Simulation summary

Compound & Symmetry & Method & Remark & Energy of mixing from BeCu2GeTe4 and BeCu2GeSe4 in the I-4 structure [meV/atom] \\
\hline
Cu2BeGeTe2Se2 & #5 & LDA & doubtful: it includes the strain energy of another functional's geometry & 23.27 \\